Calculated properties

Q: What does r²SCAN give for Cu at the Σ3 (111)[1-10] symmetric tilt grain boundary of bcc Mo (one solute atom per 0.69 nm²) (remark: not checked against measurements)?
A: The FS segregation energy with the solute staying at the site exposed by cleavage, substitutional site in bulk Mo as zero (negative = bound) is -1.23 eV.

Q: What does r²SCAN give for Si at the coincidence interface of Mo(110) with Ru(0001) (one solute atom per 1.05 nm², matched at 15:16 surface cells, rotated by 24.7°, Ru strained by 3% and 0.9%) (remark: not checked against measurements; an idealized interface, with no sites tried inside the Ru)?
A: The FS segregation energy on the Ru side of the fracture (reference: substitutional solute in bulk Mo, negative = bound) is -0.66 eV.

Task: estimate the r²SCAN result for S segregant at the Al-terminated Mo(110)/α-Al2O3(0001) coincidence interface (one solute atom per 0.77 nm², matched at 11:4 surface cells, rotated by 7.1°, Al2O3 strained by 2.4% and -3.9%) (remark: not checked against measurements; an idealized interface, with no sites tried inside the Al2O3; the cell's two interfaces act on each other across the thin layer).
Answer: surface segregation energy E_seg^surf relative to substitution in bulk Mo, solute on the Mo fracture surface (negative if bound) -4.81 eV

Q: What does r²SCAN give for Al-segregated Mo(110)/TiN(001) coincidence interface (one solute atom per 0.84 nm², matched at 12:10 surface cells, rotated by 26.2°, TiN strained by -1.9% and -4.1%) (remark: not checked against measurements; an idealized interface, with no sites tried inside the TiN; the fracture surfaces are metastable)?
A: The surface segregation energy E_seg^surf relative to substitution in bulk Mo, solute on the Mo fracture surface (negative if bound) is -1.03 eV.